Simulation summary

Compound  Space group  Case  Theory  Remark  Result
sapphire (Al₂O₃)  -  substitutional F impurity at the O site (FO), F shifted off its lattice site (interstitial-like, adjacent vacancy), net defect charge -1, no phonon scattering by carriers, direction-averaged  r²SCAN + T-matrix and Boltzmann transport  this method missed its lab check on dopants that give free carriers; the defect's scattering is probably a little low  phononic thermal conductivity at 300 K with 1 × 10¹⁷ defects per cubic centimeter 39.5 W/mK; κ_L at 300 K with 1 × 10¹⁸ defects/cm³ 39.2 W/mK; phonon contribution to the thermal conductivity at 300 K with 1 × 10¹⁹ defects per cm³ 37.1 W/mK; lattice thermal conductivity κ_L (300 K, 1e20 defects/cm³) 26.3 W/mK; 300 K lattice thermal conductivity at a defect density of 1E21 cm-3 11.1 W/mK
3C-SiC  F4̄3m, no. 216  substitutional Ru impurity at the Si site (RuSi), charge state q = 0  r²SCAN + T-matrix and Boltzmann transport  this method missed its lab check; may not be converged in the phonon mesh; rough, as it's largely extrapolated to long waves  300 K lattice thermal conductivity at a defect density of 1E21 cm-3 80.8 W/mK